TaAu3 (P-6m2)
functional: PBEsol+SOC
computed band gap: 0.0 eV